SCAN gives Hf2TaCN (R3m) (remark: doubtful: it includes the strain energy of another functional's geometry) an E_form of -1.14 eV atom⁻¹.

r2SCAN gives ordered Si0.3Ge0.7 (R3m) an E_form of 0.01 eV atom⁻¹.

rVV10 gives Hf3Te2 (I4/mmm) an E_form of -0.54 eV atom⁻¹.

LDA gives ordered K2PbSTe0.5Se0.5 (Pm) (remark: doubtful: it includes the strain energy of another functional's geometry) an E_form of -0.88 eV atom⁻¹.